Computed values

formula	space group	method	result	lab value
Pb3Zn2O8	C2/m, #12	r2SCAN meta-GGA	B0 114 GPa	-
LaMg2Bi2	P-3m1, #164	r2SCAN, from the Fermi surface	average plasma frequency 3.19 eV	-
Pb7Ti3O20	Cmmm, #65	HSE06 hybrid DFT	theoretical VBM–CBM gap 1.91 eV	-
Sr2ZnS3	Pnma, #62	r2SCAN+rVV10	ground-state exciton binding energy including lattice screening 0.0659 eV; ground-state exciton radius with lattice screening 10.9 Å; ħω_ph at 90% of cumulative ionic screening 41 meV; relative decrease in exciton binding energy from phonon screening (lowest exciton, direct or indirect) 57 %	-
AlNb3N4	Pm-3m, #221	DFT (PBEsol)	B0 300 GPa	-
La4MgMo2O12	P-1, #2	r2SCAN+U	mass per unit volume 6.17 g/cm³; formation energy with respect to competing phases 47 meV per atom	-
CsErZnTe3	Cmcm	r2SCAN+rVV10	B0 24 GPa	-
1T-SnSe2	P-3m1	HSE06+D3	E_f -0.45 eV/atom	formation enthalpy -124.7 kJ/mol (298 K)
Fe2SiO4	Pnma	Boltzmann equation in r2SCAN+U	relative coherence contribution to the lattice thermal conductivity at 300 K (r2SCAN+U) 14.05 %; mean fractional phonon linewidth ⟨Γ/ω⟩ at T = 300 K from r²SCAN+U 3.2 %	-
LuZnSn	P63mc, #186	r2SCAN meta-GGA	shear elastic modulus 40 GPa; Young's modulus E 101 GPa	-
Cd5OS4	I-4, #82	r2SCAN+rVV10	V/N 22.9 A^3/atom	-
X2-Sc2SiO5	C2/c	r2SCAN meta-GGA	V/N 11.7 A^3/atom	-